[DFT (r2SCAN)] rhombohedral CaN2Ta (space group #166): volume = 12 Å³ per atom
[r2SCAN+rVV10] TlAuTe (space group P63/mmc): volume = 29 Å³ per atom